Computed values

C15H16INO (space group P-1) was studied in r2SCAN+SOC, where its energy separation of the spin-split valence bands equals 0.00 meV, its VB spin-splitting coefficient α equals 0.00 eV Å, its spin splitting of the conduction band equals 0.00 meV and its spin-splitting strength α in the conduction band equals 0.00 eV Å.
monoclinic F2OSn (space group P21) was studied in r2SCAN+SOC, where its energy separation of the spin-split valence bands equals 0.00 meV and its spin splitting of the conduction band equals 0.00 meV.
rhombohedral strontium indium phosphide (SrIn2P2) (space group R-3m) was studied in r2SCAN+SOC, where its energy separation of the spin-split valence bands equals 0.00 meV, its VB spin-splitting coefficient α equals 0.00 eV Å, its spin splitting of the conduction band equals 0.00 meV and its spin-splitting strength α in the conduction band equals 0.00 eV Å.
tetragonal C20H24Cl2N8Ru (space group I4) was studied in r2SCAN+SOC, where its energy separation of the spin-split valence bands equals 14 meV, its VB spin-splitting coefficient α equals 0.11 eV Å and its spin splitting of the conduction band equals 3 meV.
Within r2SCAN+SOC, rhombohedral francium platinum sulfide (FrPt2S3) (space group R-3m) is found to have an energy separation of the spin-split valence bands of 0.00 meV, a VB spin-splitting coefficient α of 0.00 eV Å, a spin splitting of the conduction band of 0.00 meV and a spin-splitting strength α in the conduction band of 0.00 eV Å.
Within r2SCAN+SOC, monoclinic sodium thallium indium chloride (NaTl2In3Cl6) (space group C2/m) is found to have an energy separation of the spin-split valence bands of 0.00 meV, a VB spin-splitting coefficient α of 0.00 eV Å, a spin splitting of the conduction band of 0.00 meV and a spin-splitting strength α in the conduction band of 0.00 eV Å.
triclinic BaH2S8 (space group P-1) was studied in r2SCAN+SOC, where its energy separation of the spin-split valence bands equals 0.00 meV, its VB spin-splitting coefficient α equals 0.00 eV Å, its spin splitting of the conduction band equals 0.00 meV and its spin-splitting strength α in the conduction band equals 0.00 eV Å.
tetragonal gallium arsenide (GaAs) (space group P42/mnm) was studied in r2SCAN+SOC, where its energy separation of the spin-split valence bands equals 0.00 meV, its VB spin-splitting coefficient α equals 0.00 eV Å, its spin splitting of the conduction band equals 0.00 meV and its spin-splitting strength α in the conduction band equals 0.00 eV Å.
monoclinic cesium silver actinium fluoride (CsAgAc2F8) (space group P2/m) was studied in r2SCAN+SOC, where its energy separation of the spin-split valence bands equals 0.00 meV, its VB spin-splitting coefficient α equals 0.00 eV Å, its spin splitting of the conduction band equals 0.00 meV and its spin-splitting strength α in the conduction band equals 0.00 eV Å.
Within r2SCAN+SOC, SrYAgTe3 (space group Cmcm) is found to have an energy separation of the spin-split valence bands of 0.00 meV, a VB spin-splitting coefficient α of 0.00 eV Å, a spin splitting of the conduction band of 0.00 meV and a spin-splitting strength α in the conduction band of 0.00 eV Å.
Within r2SCAN+SOC, C5H13ClN2O2 (space group P21) is found to have an energy separation of the spin-split valence bands of 8 meV and a spin splitting of the conduction band of 0.00 meV.
C22H30CdCl2N10O6S2 (space group P-1) was studied in r2SCAN+SOC, where its energy separation of the spin-split valence bands equals 0.00 meV, its VB spin-splitting coefficient α equals 0.00 eV Å, its spin splitting of the conduction band equals 0.00 meV and its spin-splitting strength α in the conduction band equals 0.00 eV Å.